* ZrMoSiGe in Pmmm: DFT-PBEsol (remark: doubtful: it relaxed to a cell whose proportions differ from the given one's by over 8%) E_f -0.29 eV per atom